Calculated properties

r2SCAN run on zirconium aluminum titanium oxide glass (Zr₀.₃₉Al₀.₃₄Ti₀.₂₇O₁.₈₃) (remark: a learned potential made the glass) finished: DC dielectric constant = 20.664
r2SCAN+rVV10 run on SiCaON glass (31.7 at.% Si, 10 at.% Ca, 28 at.% O and 30.3 at.% N) (remark: a learned potential made the glass) finished: density = 2.88 g cm⁻³
r2SCAN+rVV10 run on Te-Ge-Si-Se glass (29 at.% Ge, 24 at.% Si and 16 at.% Se, balance Te) (remark: a learned potential made the glass; this method failed its lab check; its conductivities tend to be low) finished: Allen-Feldman thermal conductivity at 600 K = 0.166 W/m·K
HSE06 run on SiO₂ glass, substitutional tin on the silicon site, mean value for the sites sampled (remark: this method failed its lab check; a learned potential made the glass; HSE06 spreads holes too much in silica) finished: U_eff = E(q+1) + E(q−1) − 2E(q) at q = -1 = 0.31 eV